First-principles data

Crystal	Symmetry	Case	Theory	Remark	Result
NiCr2TiO6	R3	Zr substituting for Ti, 1 in 4	PBEsol+DMFT	-	largest persistent d-electron local moment in the paramagnet 2.911 Bohr magnetons; largest instantaneous d-shell moment m_inst 3.056 Bohr magnetons
Mg2Pd	I4/mcm, #140	(100)-oriented surface, 9.5 Å thick layer	HSE06 hybrid DFT	doubtful: it includes the strain energy of another functional's geometry	surface energy 1.2 J/m2
WIrRh	P21/m, #11	(010)-oriented surface, 8.7 Å thick layer	HISS	-	D(E) averaged from about 0.2 eV below to about 0.2 eV above EF 0.612 states/eV per atom
InGa2N2As	P3m1, #156	neutral In-on-As antisite, 24-atom supercell, referenced to the pure elements	r2SCAN meta-GGA	-	defect formation energy 1.7 eV